Computed values

a-InGaZnO4, O atom (neighbours Ga at 1.90 Å (which has 5 O), Ga at 1.94 Å (5 O), Ga at 2.07 Å (5 O), In at 2.17 Å (5 O); 2.34 Å from the defect) at an O vacancy with one H 2.9 Å away (charge 0; as H on metal; the missing O was bonded to 3 In and 1 Ga; the metals nearest to the vacant site are In at 1.8 Å, In at 2.2 Å, Ga at 2.2 Å, In at 3.4 Å and In at 3.6 Å) by LAK on r²SCAN geometries (remark: not checked against measurements; a learned potential made the glass; it may ionize in a larger cell; this form is never the stable one in HSE06) → ¹⁷O isotropic hfcc -66.7 MHz, principal ¹⁷O hyperfine coupling constant of smallest magnitude -57.7 MHz, oxygen-17 principal hyperfine parameter A of intermediate magnitude -57.9 MHz, largest-magnitude principal value of the ¹⁷O hyperfine tensor -84.6 MHz